{"compound": "(10-10)-oriented CaPd4Ga2Al surface", "space_group": "No. 166", "system": "6.2-Å-thick slab", "method": "HSEsol", "remark": "doubtful: it includes the strain energy of another functional's geometry", "surface energy γ [J m-2]": 1.4}
{"compound": "(010)-oriented Co4PdNi surface", "space_group": "No. 38", "system": "3.8-Å-thick slab", "method": "HSE06 hybrid DFT", "remark": "doubtful: it includes the strain energy of another functional's geometry", "surface energy γ [J m-2]": 1.4}
{"compound": "(100)-oriented Ni4ZnO5 surface", "space_group": "No. 12", "system": "8.5-Å-thick slab", "method": "HSE06 hybrid DFT", "remark": "not the ground state; doubtful: it includes the strain energy of another functional's geometry", "surface energy γ [J m-2]": 3.8}
{"compound": "(100)-oriented TiIn3 surface", "space_group": "No. 139", "system": "4.2-Å-thick slab", "method": "HISS", "remark": "doubtful: it includes the strain energy of another functional's geometry", "surface energy γ [J m-2]": 1.1}
{"compound": "(10-11)-oriented Li2SrAg2P2 surface", "space_group": "No. 166", "system": "7.4-Å-thick slab", "method": "PET-MAD-S 1.6 (machine-learned potential)", "surface energy γ [J m-2]": 1.1}
{"compound": "(101)-oriented Ta2Ru3Al surface", "space_group": "No. 123", "system": "8.8-Å-thick slab", "method": "GGA-PBEsol", "surface energy γ [J m-2]": 3.2}
{"compound": "(100)-oriented tetragonal barium yttrium tantalate surface", "system": "11.8-Å-thick slab", "method": "HSE06 hybrid DFT", "surface energy γ [J m-2]": 1.1}
{"compound": "(10-10)-oriented Mg3Y3RhPd2 surface", "space_group": "No. 189", "system": "6.3-Å-thick slab", "method": "GGA-PBEsol", "surface energy γ [J m-2]": 1.2}
{"compound": "(11-20)-oriented CaSb surface", "space_group": "No. 160", "system": "4.8-Å-thick slab", "method": "HISS", "remark": "doubtful: it includes the strain energy of another functional's geometry", "surface energy γ [J m-2]": 0.7}
{"compound": "Ca2Au2Zn", "space_group": "P4/mbm", "system": "(100) surface, 7.3 Å film", "method": "PET-MAD-S 1.6 (machine-learned potential)", "surface energy γ [J m-2]": 0.8}
{"compound": "(110)-oriented Sc4NiCu3 surface", "space_group": "No. 123", "system": "9.0-Å-thick slab", "method": "HISS", "remark": "doubtful: it includes the strain energy of another functional's geometry", "surface energy γ [J m-2]": 1.3}
{"compound": "(010)-oriented In4GaP4Sb surface", "space_group": "No. 44", "system": "6.3-Å-thick slab", "method": "HISS+SOC", "remark": "doubtful: it includes the strain energy of another functional's geometry", "surface energy γ [J m-2]": 0.7}
{"compound": "(010)-oriented SrCaGa2 surface", "space_group": "No. 38", "system": "8.2-Å-thick slab", "method": "r2SCAN meta-GGA", "remark": "doubtful: it includes the strain energy of another functional's geometry", "surface energy γ [J m-2]": 0.7}
{"compound": "(110)-oriented RuCoNi surface", "space_group": "No. 107", "system": "10.8-Å-thick slab", "method": "r²SCAN+rVV10", "remark": "doubtful: it includes the strain energy of another functional's geometry", "surface energy γ [J m-2]": 2.8}
{"compound": "(10-10)-oriented AcOH surface", "space_group": "No. 166", "system": "6.0-Å-thick slab", "method": "MACE-MPA-0 (machine-learned potential)", "surface energy γ [J m-2]": 0.9}
{"compound": "(101)-oriented Ti2TaNi2Al5 surface", "space_group": "No. 127", "system": "5.3-Å-thick slab", "method": "r2SCAN meta-GGA", "surface energy γ [J m-2]": 2.1}